DFT results

r²SCAN run on LaIrIn (P-62m) finished: formation energy from the elements = -0.77 eV atom⁻¹
HSE run on CaB4Se7 (Pmn21) finished: computed Eg^dir = 3.18 eV, computed E_gap with SO coupling = 3.06 eV
r²SCAN run on MoIr5 (#189) finished: unscreened plasma energy of the conduction electrons = 5.44 eV, smallest principal Drude plasma energy ħω_p = 4.56 eV, lowest plasmon frequency = 12.15 eV, plasmonic quality factor −ε1/ε2 at 633 nm = 0.14, solar absorptance of an opaque sample = 30 %, visible transmittance T_vis at a film thickness of 10 nm = 9 %
r2SCAN+rVV10 shifted to the HSE06 gap run on C13H18N4O3 (#15) finished: index of refraction for b-polarized light (589 nm) = 1.61, refractive index at 589 nm at 15° to the c axis = 1.74, refractive index at 589 nm for light polarized at 19° to a = 1.81
r2SCAN+rVV10 shifted to the HSE06 gap run on ordered Cs0.4Rb0.6H (#12) finished: refractive index at 589 nm at 54° to the c axis = 1.70, refractive index at 589 nm for light polarized at 18° to a = 1.71, index of refraction for b-polarized light (589 nm) = 1.71
HSE run on RbHgRuBr6 (#149) finished: computed Eg^dir = 1.73 eV
r2SCAN+rVV10 run on Sr2CuAuSb2 (P-6m2) finished: atomic volume = 26.8 Å^3/atom
r2SCAN+rVV10 run on Rb2GdYTe4 (#164) finished: EFG tensor eigenvalue Vzz for Rb = -3.93 ×10²¹ V/m², asymmetry parameter η of the Rb EFG tensor = 0.00, Rb quadrupolar coupling constant CQ (absolute value) = 12.7 MHz, highest zero-field quadrupole resonance frequency of the Rb nuclei = 6.35 MHz, EFG tensor eigenvalue Vzz for Gd = 0.48 ×10²¹ V/m², asymmetry parameter η of the Gd EFG tensor = 0.09
r²SCAN run on V5W4Mo (P4/mmm) finished: DOS(EF) (with SOC) = 0.79 per eV per atom
r²SCAN run on NiPd4In5 (#123) finished: electronic DOS at the Fermi energy = 0.33 per eV per atom
r²SCAN run on Zr6Bi2As (#189) finished: computed band gap = 0.00 eV
r2SCAN+U+rVV10 run on RbVBr3 (#194) finished: electron band mass = 4.80 mₑ
r²SCAN run on MgZrP2 (#166) finished: shear modulus = 54.3 GPa, modulus of elasticity in tension = 137 GPa, Poisson ratio (ν) = 0.26, ρ_calc = 3.87 g/cm³, bulk modulus under hydrostatic loading = 93.8 GPa, universal anisotropy = 0.22
r²SCAN run on WMoCo2P4 (#187) finished: number of 3p electrons per phosphorus atom in filled states = 3.5, centroid of the occupied P 3p PDOS (EF = 0) = -4.97 eV
r2SCAN+U run on MgScVO4 (C2/m) finished: mean Bader effective charge QB of Mg = 1.75 e, mean Bader effective charge QB of Sc = 2.07 e, mean Bader effective charge QB of V = 1.93 e, mean Bader effective charge QB of O = -1.44 e
r2SCAN+rVV10 run on AgCu2NbSe4 (#111) finished: conduction-band effective mass parallel to the ab plane = 1.0 mₑ, electron effective mass along c = 1.5 mₑ